{"compound": "reactant complex of the gas-phase ligand exchange Cu(acac)2 + SiH(CH3)3 → CuH(acac) + Si(CH3)3(OC(CH3)(CHC(CH3)(O)))", "system": "doublet; acac: acetylacetonate", "method": "ωB97X-D3(BJ)", "Cu-O distance (bond that the reaction breaks) [Å]": 1.93, "Cu-O Mayer bond order (bond that the reaction breaks)": 1.13, "Si-H distance (bond that the reaction breaks) [Å]": 1.49, "Si-H Mayer bond order (bond that the reaction breaks)": 0.89, "Cu-H distance (bond that the reaction forms) [Å]": 2.31, "Cu-H Mayer bond order (bond that the reaction forms)": 0.05}
{"compound": "Ge", "system": "Bi_Ge-Bi_Ge pair, lowest-energy configuration for each charge state", "method": "r²SCAN", "remark": "the pair may not be bound", "lowest principal value of the elastic dipole (positive if it expands the crystal) (charge +2, Fermi level at the valence band top) [eV]": 15.3, "middle principal value of the elastic dipole (positive if it expands the crystal) (charge +2, Fermi level at the valence band top) [eV]": 17.1, "highest principal value of the elastic dipole (positive if it expands the crystal) (charge +2, Fermi level at the valence band top) [eV]": 17.1}